Simulation summary

compound; symmetry; functional; remark; result; experiment
MgZnIn2F6; Fm-3m; r2SCAN; -; "high-frequency relative permittivity 3.66; refr. index 1.91; optical birefringence 0.000; sub-bandgap reflectance 0.098; electronic polarisability 15.4 Å³ per formula unit; largest ωLO among the polar modes 449 cm⁻¹"; -
Rb2In2B2P4O16(OH)2; P-1; HSE06; -; "high-frequency relative permittivity 2.54; refr. index 1.59; optical birefringence 0.015; sub-bandgap reflectance 0.052; electronic polarisability 30.2 Å³ per formula unit"; -
BaDy2PdO5; P4/mbm; r2SCAN; -; "high-frequency relative permittivity 5.10; phonon contribution to the static permittivity 17.6; refr. index 2.26; optical birefringence 0.133; sub-bandgap reflectance 0.149; electronic polarisability 17.1 Å³ per formula unit"; -
K3(B12H12)I; R-3m; r2SCAN; has imaginary modes; "high-frequency relative permittivity 2.92; phonon contribution to the static permittivity 6.43; refr. index 1.71; optical birefringence 0.007; sub-bandgap reflectance 0.069; electronic polarisability 31.3 Å³ per formula unit"; -
cubic spinel Zn2GeO4; Fd-3m; r2SCAN; -; "high-frequency relative permittivity 4.12; phonon contribution to the static permittivity 7.73; refr. index 2.03; optical birefringence 0.000; sub-bandgap reflectance 0.116; electronic polarisability 8.79 Å³ per formula unit"; Zn2GeO4 (R-3): refractive index = 1.802 (at 589 nm, greatest principal value)
y-Y2Si2O7; -; HSE06; -; "high-frequency relative permittivity 2.98; refr. index 1.73; optical birefringence 0.013; sub-bandgap reflectance 0.071; electronic polarisability 13.4 Å³ per formula unit"; Y2Si2O7 (phase not stated): refractive index = 1.738 (at 589 nm, middle principal value)
YOF; Pnma; HSE06; -; "high-frequency relative permittivity 3.00; refr. index 1.73; optical birefringence 0.120; sub-bandgap reflectance 0.072; electronic polarisability 3.93 Å³ per formula unit"; YOF (orthorhombic): refractive index = 1.76 (at 589 nm)
Pr2NCl3; Ibam; HSE06; -; "high-frequency relative permittivity 3.96; refr. index 1.99; optical birefringence 0.107; sub-bandgap reflectance 0.109; electronic polarisability 17.3 Å³ per formula unit"; -
Pt2ZrO6; P-31m; HSE06; -; "high-frequency relative permittivity 6.20; refr. index 2.49; optical birefringence 0.288; sub-bandgap reflectance 0.182; electronic polarisability 15.7 Å³ per formula unit"; -
ZrOSCl6; P21/c; r2SCAN and r2SCAN+rVV10; has imaginary modes; "high-frequency relative permittivity 2.95; refr. index 1.72; optical birefringence 0.095; sub-bandgap reflectance 0.070; electronic polarisability 23.5 Å³ per formula unit; largest ωLO among the polar modes 1157 cm⁻¹"; -
Al4SbAs3; P-43m; r2SCAN and r2SCAN+rVV10; -; "high-frequency relative permittivity 8.80; phonon contribution to the static permittivity 1.86; refr. index 2.97; optical birefringence 0.000; sub-bandgap reflectance 0.246; electronic polarisability 33.5 Å³ per formula unit"; -
Ba2PdF6; Cmce; r2SCAN; -; "high-frequency relative permittivity 2.48; phonon contribution to the static permittivity 4.42; refr. index 1.57; optical birefringence 0.027; sub-bandgap reflectance 0.050; electronic polarisability 12.9 Å³ per formula unit"; -